Calculated properties

Task: estimate the PBEsol on HSE06 geometries result for N replacing C complexed with B replacing C in 4H-carborundum (4H polytype, charge +1, spin 1/2, on the hexagonal site of C and the quasi-cubic site of C, about C1 symmetry, nucleus: Si with 3 C at 1.89 to 1.90 Å and 1 B at 1.92 Å, 1.92 Å from the atom with the most spin).
Answer: Voronoi atomic spin population ρ 0.006 electrons

Task: estimate the hybrid DFT (HSE06) result for Fe at an interstitial site in monoclinic hafnium dioxide (charge -1, spin 1/2, about C1 symmetry, nucleus: Fe with 4 O at 1.95 to 2.20 Å and 5 Hf at 2.55 to 2.74 Å, part of the defect and with the most spin).
Answer: Voronoi atomic spin population ρ 1.595 electrons, local s-channel spin population (PAW-sphere projection) 0.004 electrons, p-projected spin magnetization within the atom's PAW sphere -0.008 electrons and d contribution to the site's PAW-sphere spin magnetisation 1.613 electrons

Task: estimate the PBEsol on HSE06 geometries result for C at an interstitial site complexed with substitutional In in elemental silicon-I (charge 0, spin 1/2, about Cs symmetry, nucleus: Si with 1 C at 1.83 Å, 3 Si at 2.33 to 2.48 Å and 1 In at 2.74 Å, 1.83 Å from the atom with the most spin) (remark: sensitive to the k-mesh).
Answer: Voronoi atomic spin population ρ 0.018 electrons

Q: What does DD-PBE0 on HSE06 geometries give for C on N's site next to interstitial O in beta-Si3N4 (space group P63/m) (charge +2, spin 1/2, on the N site with 3 Si at a mean 1.73 Å, about C1 symmetry, nucleus: Si with 3 N at 1.67 to 1.70 Å and 1 O at 1.78 Å, 2.62 Å from the atom with the most spin)?
A: The Voronoi atomic spin population ρ is 0.011 electrons.